Computed values

| Crystal | Symmetry | Case | Theory | Remark | E<sub>vac</sub> − E<sub>F</sub> [eV] |
|---|---|---|---|---|---|
| (100) TaPd<sub>3</sub> surface | Pmmn, #59 | 4.5 Å thin film | r2SCAN | - | 5.1 |
| (10-10) Y<sub>2</sub>Pt<sub>3</sub>Cu surface | P6<sub>3</sub>/mmc, #194 | 14.1 Å thin film | r2SCAN | - | 3.4 |
| (110) NbNi<sub>2</sub>Al surface | P4/mmm, #123 | 9.8 Å thin film | r2SCAN | - | 4.4 |
| HfTaNb2S8 | - | Te substituting for S (next to 2 Nb and 1 Ta) in a sheet, 1 in 24 | HSE06 | doubtful | 5.5 |
| MgRh3In2 | P-3m1 | (10-10) surface, 15.5 Å film | r2SCAN+D3(BJ)-ATM | - | 4.3 |
| Ni2Zn2Ge | - | (10-10) film, about 14 Å thick (on the ordered crystal's own axes), with Co for the outermost Ni | r2SCAN | doubtful | 4.3 |
| (110) VPd<sub>5</sub>Cu<sub>4</sub> surface | P4/mmm, #123 | 8.5 Å thin film | HSE06 | doubtful | 4.7 |
| MnCu4In | P63mc | (10-10) surface, 4.2 Å film | HSE12 | - | 4.1 |